When cubic ZrTa3C4 (Pm-3m, #221) is calculated with DFT-r2SCAN, the compression modulus is 311 GPa.
When Fe4Ni3 (P-1) is calculated with r2SCAN+rVV10, the compression modulus is 195 GPa.
When trigonal Pr2CuGa3 (P3m1, #156) is calculated with DFT-r2SCAN, the compression modulus is 68 GPa.
We ran DFT-PBEsol on tetragonal Mg2GeN2 (P42/mbc, #135) and found that its compression modulus is 109 GPa.
When TaNb15B16 (Cmm2) is calculated with DFT-r2SCAN, the compression modulus is 275 GPa.
When tetragonal UTi4N4 (I4/m, #87) is calculated with DFT-r2SCAN, the compression modulus is 208 GPa.
When Sr2AgO2Cl (R-3m) is calculated with DFT-r2SCAN, the compression modulus is 55 GPa.
When PdIn7Se20 (P1) is calculated with r2SCAN+rVV10, the compression modulus is 17 GPa.
We ran DFT-r2SCAN on V16OSe15 (Fmm2) and found that its compression modulus is 86 GPa.
When monoclinic Sr8Fe3N8 (C2/m, #12) is calculated with DFT-r2SCAN, the compression modulus is 66 GPa.
We ran DFT-r2SCAN on Cs2AgF4 (Cmce) and found that its compression modulus is 31 GPa.
We ran DFT-r2SCAN on orthorhombic ErTl2 (Cmmm, #65) and found that its compression modulus is 59 GPa.
When monoclinic Ag2CdSiS4 (Pc, #7) is calculated with DFT-r2SCAN, the compression modulus is 60 GPa.
We ran r2SCAN+rVV10 on tetragonal Y2SnTe (P4/mmm, #123) and found that its compression modulus is 63 GPa.
When orthorhombic CuSbS (Pnma, #62) is calculated with DFT-r2SCAN, the compression modulus is 63 GPa.
We ran DFT-r2SCAN on orthorhombic RbGaO2 (Pbca, #61) and found that its compression modulus is 69 GPa.